DFT results

La₄Mg₃Zn [Im3̄m] by DFT (PBE) -> density of states within about 0.4 eV of the Fermi level 1.020 states/eV per atom, shear modulus (Hill average) 21.54 GPa, Young's modulus (Hill average) 53.92 GPa, highest zone-centre vibration of the computed cell 202.8 cm⁻¹, energy of mixing from LaZn and LaMg in the Pm-3m structure 19.66 meV/atom, Poisson's ratio (Hill average) 0.252